Computed values

formula  symmetry  theory  isotropic average of the lattice thermal conductivity tensor at 300 K [W/(m·K)]  κ$_L$ perpendicular to c at 300 K [W/(m·K)]  lattice thermal conductivity in the c direction at 300 K [W/(m·K)]  isotopically pure lattice thermal conductivity κ$_{pure}$ at 300 K, averaged over x, y and z [W/(m·K)]
2H-LiNbS$_2$  -  PET-OMat-S (machine-learned potential)  12.08  16.82  2.581  12.20
SrMg$_2$As$_2$  P$\bar{3}$m1, trigonal  PET-OMat-S (machine-learned potential)  5.807  5.902  5.618  5.863